DFT results

In the lab, unstrained SrHfO3 (cubic perovskite, Pm-3m) shows a band gap of 6.1 eV. Within DFT-HSE06, strontium hafnate (space group Cmcm) ((001) in-plane biaxial strain of -1.5%) is found to have a calculated bandgap of 4.65 eV.

Within DFT-r2SCAN, MnNiCu2 (space group I-4m2) is found to have a calculated bandgap of 0.00 eV.

MnWB4 (space group Immm) was studied in DFT-PBEsol, where its calculated bandgap equals 0.00 eV.

Within HSEsol, MgCu (space group P4/mmm) (on the lattice of MgNi) is found to have a calculated bandgap of 0.00 eV.